second transition state in the aqueous cleavage of the Si-O bond of Si(CF3)(OH)2-OSiH3 (a cluster model of a low-k film or a silane's monolayer) by OH⁻, 3 further explicit waters, etchant at 1 mol/L, associative path; at this point: Si-O breaks / B3LYP-D4/C-PCM / Si–O(leaving group) distance 2.410 Å / absolute value of the imaginary frequency 144 cm^-1
the intermediate in the aqueous cleavage of the Si-O bond of Si(CH3)2-O in the ring Si(CH3)2O(SiH2O) (a cluster model of a low-k organosilicate) by acid hydrolysis with H3O⁺, 3 further explicit waters, etchant at 1 mol/L, associative path; at this point: adduct / B3LYP-D4/C-PCM / Si–O(leaving group) distance 1.742 Å
the intermediate in the aqueous cleavage of the Si-O bond of Si(OH)3-OH by OH⁻, no further explicit waters, etchant at 1 mol/L, associative path; at this point: adduct / B3LYP-D4/C-PCM / Si–O(leaving group) distance 1.702 Å
the first transition state in the aqueous cleavage of the Si-O bond of Si(CH3)(OH)2-OH (a cluster model of a low-k organosilicate) by water, 3 further explicit waters, in pure water, associative path; at this point: Si-O forms and 2 H transfers / B3LYP-D4/C-PCM / Si–O(leaving group) distance 1.724 Å / absolute value of the imaginary frequency 716 cm^-1 / interatomic distance r(Si-O) for the developing bond 1.856 Å / ∠(incoming group···central atom–leaving group) 88 degrees
first transition state in the aqueous cleavage of the Si-O bond of Si(OH)2-O in the ring Si(OH)2O(SiH2O)4 (a cluster model of SiO2) by water (helped by NH3), 3 further explicit waters, etchant at 1 mol/L, associative path; at this point: Si-O forms and H transfer / B3LYP-D4/C-PCM / Si–O(leaving group) distance 1.667 Å / absolute value of the imaginary frequency 478 cm^-1 / interatomic distance r(Si-O) for the developing bond 1.950 Å / ∠(incoming group···central atom–leaving group) 84 degrees
first transition state in the aqueous cleavage of the Si-O bond of Si(OH)3-OTi(OH)3 (a cluster model of a silicate of Ti) by HF with H3O⁺, 3 further explicit waters, etchant at 1 mol/L, its parts already together, associative path; at this point: Si-F forms and H transfer / B3LYP-D4/C-PCM / Si–O(leaving group) distance 1.651 Å / absolute value of the imaginary frequency 194 cm^-1 / interatomic distance r(Si-F) for the developing bond 2.210 Å / ∠(incoming group···central atom–leaving group) 82 degrees
the product complex of the gas-phase protolysis Si(OCH3)3(OH) + H2O → Si(OCH3)2(OH)2 + CH3OH, singlet / ωB97X-D3(BJ) / scissile Si–O bond distance 3.36 Å / MBO(Si–O) for the bond broken during the reaction 0.03 / scissile H–O bond distance 2.74 Å / MBO(H–O) for the bond broken during the reaction 0.00 / r_Si–O (bond formed during the reaction) 1.62 Å / bond order (Mayer) of the Si–O bond formed on going from reactants to products 1.33
fourth transition state in the aqueous cleavage of the Si-O bond of SiF-O at a corner of the prism Si6O9, on the edge between its two triangles, whose other corners bear H (a cluster model of SiO2) by H3PO4, 3 further explicit waters, etchant at 1 mol/L, associative path; at this point: Si-O breaks / B3LYP-D4/C-PCM (remark: the vibrations don't confirm a saddle) / Si–O(leaving group) distance 3.247 Å / absolute value of the imaginary frequency 28 cm^-1